Zr2CoN (Cmcm, no. 63)
functional: r²SCAN
avg. Bader vol. (Zr): 13.5 Å3
avg. Bader vol. (Co): 17.2 Å3
avg. Bader vol. (N): 13.3 Å3

Y2TiPt4Si3 (P-4m2, no. 115)
functional: r²SCAN
avg. Bader vol. (Y): 14.8 Å3
avg. Bader vol. (Ti): 10.1 Å3
avg. Bader vol. (Pt): 24.2 Å3
avg. Bader vol. (Si): 13.1 Å3

Nb3Si(PO4)6 (R3)
functional: r²SCAN
avg. Bader vol. (Nb): 9.3 Å3
avg. Bader vol. (Si): 2.5 Å3
avg. Bader vol. (P): 2.7 Å3
avg. Bader vol. (O): 16.1 Å3

C28H34Cl4Cu2N4O2 (P1)
functional: r2SCAN+rVV10
avg. Bader vol. (N): 12.8 Å3
avg. Bader vol. (H): 6.1 Å3
avg. Bader vol. (Cu): 11.9 Å3
avg. Bader vol. (C): 8.8 Å3
avg. Bader vol. (O): 19.0 Å3
avg. Bader vol. (Cl): 29.1 Å3

NbVCP (P63mc, no. 186)
functional: r²SCAN
avg. Bader vol. (Nb): 11.8 Å3
avg. Bader vol. (V): 8.5 Å3
avg. Bader vol. (C): 11.4 Å3
avg. Bader vol. (P): 17.7 Å3

Cs2CeNdS4 (P-3m1, no. 164)
functional: r2SCAN+rVV10
avg. Bader vol. (Cs): 36.8 Å3
avg. Bader vol. (Ce): 20.7 Å3
avg. Bader vol. (Nd): 19.6 Å3
avg. Bader vol. (S): 33.7 Å3

Cu2HgF8 (P4/mcc, no. 124)
functional: r²SCAN
avg. Bader vol. (Cu): 9.1 Å3
avg. Bader vol. (Hg): 16.2 Å3
avg. Bader vol. (F): 13.7 Å3

BaMg7Zn5 (Imm2, no. 44)
functional: r²SCAN
avg. Bader vol. (Ba): 28.2 Å3
avg. Bader vol. (Mg): 10.3 Å3
avg. Bader vol. (Zn): 31.3 Å3

V2Pd8In (C2/m, no. 12)
functional: r²SCAN
avg. Bader vol. (V): 10.3 Å3
avg. Bader vol. (Pd): 16.4 Å3
avg. Bader vol. (In): 14.7 Å3

La2Pd2GeP (P-6m2, no. 187)
functional: r²SCAN
avg. Bader vol. (La): 21.6 Å3
avg. Bader vol. (Pd): 22.0 Å3
avg. Bader vol. (Ge): 23.0 Å3
avg. Bader vol. (P): 22.6 Å3

LaRh4Zn8 (I4/mmm, no. 139)
functional: r²SCAN
avg. Bader vol. (La): 20.4 Å3
avg. Bader vol. (Rh): 18.3 Å3
avg. Bader vol. (Zn): 13.7 Å3

Sc5CS4 (I4/mmm)
functional: r²SCAN
avg. Bader vol. (Sc): 10.4 Å3
avg. Bader vol. (C): 19.9 Å3
avg. Bader vol. (S): 24.2 Å3